First-principles data

## InSbTe3 (space group Cm)
PBE+D3(BJ) results
energy difference ΔE with respect to the P-1 ordered configuration: 2.975 meV atom⁻¹